First-principles data

crystal & space group & system & functional & remark & result \\
\hline
rhombohedral Ba$_{2}$FN & R$\bar{3}$m & - & r²SCAN & - & calculated density 5.57 g/cm³; signed distance to the hull of all other phases (positive above) -3 meV atom⁻¹; cohesive energy of the solid 4.40 eV/atom \\
TaFeGe & Pnma & (101) surface & r²SCAN & on (101), with the saddle 0.09 eV below the gas & H$_{2}$ dissociation barrier starting from the gas-phase molecule at the r2SCAN level 0 eV \\